Calculated properties

With HSE12+SOC, we obtain for Ag1 Au2 Sn1 [R3m] (remark: doubtful) an average Fermi velocity of 11.92 10⁵ m/s. Calculations on N1 Pb1 Sc1 Ti1 [P-3m1] with r²SCAN yield an atomic volume of 16 A^3/atom. Calculations on Al4 As3 Sb1 [I-42m] with HSE yield a formation energy of -0.5 eV atom⁻¹. With r²SCAN, we obtain for Nb1 Sn4 Ta1 [I422] (biaxial ε<sub>∥</sub> = +3%, (110) plane) an atomic volume of 23 A^3/atom. Calculations on Bi2 In1 [P6/mmm] with SevenNet-0 (machine-learned potential) (remark: without LO-TO splitting) yield a highest-frequency Γ mode without LO–TO splitting of 57 1/cm. With LDA, we obtain for Be2 Bi1 P3 Si2 [C2] (remark: doubtful: the gap is so narrow that the bands may be inverted) an effective mass of electrons of 0.22 m_0. Calculations on YPd2Zn [Pmma] with SevenNet-0 (machine-learned potential) yield a bulk modulus B of 89 GPa. With LDA, we obtain for As1 B2 Ga2 In2 Sb5 [Pmm2] (external pressure of 1.5 GPa) a calculated band-gap energy of 0.0 eV. Calculations on C1 Pb2 Si7 [R3m] (lattice fixed to that of Sn<sub>2</sub>Si<sub>7</sub>C) with GGA-PBEsol yield an electronic density of states near the Fermi level (within about 0.2 eV) of 0.137 states/eV per atom. With HSE, we obtain for Cr1 N4 Ta4 W3 [I4mm] (ε<sub>biax</sub> = +3% in the (001) plane, all other strains zero) an electronic density of states near the Fermi level (within about 0.4 eV) of 0.254 states/eV per atom, an energy difference ΔE with respect to the unstrained lattice of 53.41 meV atom⁻¹ and an average in-plane stress (tensile positive) of 22.11 GPa. With rVV10, we obtain for Cu2 Te3 Zr1 [P2<sub>1</sub>/m] a formation energy of -0.4 eV atom⁻¹. With PET-OMat-S (machine-learned potential), we obtain for Mo2 Ni1 Si2 [C2/m] an arithmetic mean of the Voigt and Reuss shear moduli of 73.04 GPa, a VRH Young's modulus of 196.7 GPa, a VRH Poisson's ratio of 0.347, a longitudinal wave speed c<sub>L</sub> in a polycrystal of 6.412 km s⁻¹, a shear sound speed (polycrystalline) of 3.106 km s⁻¹ and a Debye temperature Θ<sub>D</sub> from the average sound velocity of 436.9 K. Calculations on Al5 Pt3 Ti1 [Imm2] with OFR2 (remark: doubtful: it includes the strain energy of another functional's geometry) yield a formation energy of -0.9 eV atom⁻¹. With GGA-PBEsol, we obtain for Pt5Cd [Cmmm] an atomic volume of 15 A^3/atom. Calculations on Co9 Ga1 Sc2 [P4/mmm] with BEEF-vdW yield an electronic density of states near the Fermi level (within about 0.4 eV) of 1.288 states/eV per atom, a near-E<sub>F</sub> spin polarization of -79.65 % and a maximum local spin moment of 1.669 Bohr magnetons. Calculations on LiNi2 [Pnma] (on the lattice of MgNi2) with PBEsol+DMFT yield a largest long-lived d-shell local moment in the paramagnetic state of 0.374 Bohr magnetons, an instantaneous d-shell moment (maximum over sites) of 1.012 Bohr magnetons and a mass enhancement factor of 2.773. Calculations on CaRu4Sb12 [Im-3] with WC (remark: doubtful: it includes the strain energy of another functional's geometry) yield a formation energy of -0.3 eV atom⁻¹. With GGA-PBEsol, we obtain for Ir3 Mg2 Ta1 [P4/mmm] (external pressure of 5 GPa) an electronic density of states near the Fermi level (within about 0.2 eV) of 0.379 states/eV per atom, an elastic stiffness coefficient c<sub>11</sub> of 203.1 GPa, an elastic stiffness coefficient c<sub>12</sub> of 227.8 GPa, an elastic stiffness coefficient c<sub>13</sub> of 156.2 GPa, an elastic stiffness coefficient c<sub>33</sub> of 309.6 GPa and an elastic stiffness coefficient c<sub>44</sub> of 106.6 GPa. With GGA-PBEsol, we obtain for Ir1 La1 O6 Sb1 [P312] (biaxial ε<sub>∥</sub> = -1.5%, (0001) plane) a magnetic moment of 0.1 Bohr magnetons per atom. Calculations on CsRbBrI [P4/mmm] (-3% uniaxial strain along [100], other dimensions held) with GGA-PBEsol yield a softest optical mode frequency at q = 0 (negative if unstable) of 22.60 1/cm, an average ε<sub>∞</sub> of 2.791 and a n<sub>∞</sub> (orientational average) of 1.671. With GGA-PBEsol, we obtain for Mo2 N4 Na8 O3 S1 [P1] (external pressure of 2.5 GPa) an effective mass of electrons of 0.95 m_0. With HSE, we obtain for C2 Cd1 Pb1 Zr4 [P-6m2] an electronic density of states near the Fermi level (within about 0.2 eV) of 0.262 states/eV per atom. With r²SCAN, we obtain for Ga2 Hf1 Zr1 [C2] (biaxial ε<sub>∥</sub> = -1.5%, (100) plane) an electronic density of states near the Fermi level (within about 0.4 eV) of 0.530 states/eV per atom, an energy difference ΔE with respect to the unstrained lattice of 7.909 meV atom⁻¹ and an average in-plane stress (tensile positive) of -4.329 GPa. With PET-OMat-S (machine-learned potential), we obtain for HfTi3CrC5 [R3m] (-2.25% biaxial strain in the (0001) plane) an energy difference ΔE with respect to the unstrained lattice of 16.94 meV atom⁻¹ and an average in-plane stress (tensile positive) of -11.87 GPa.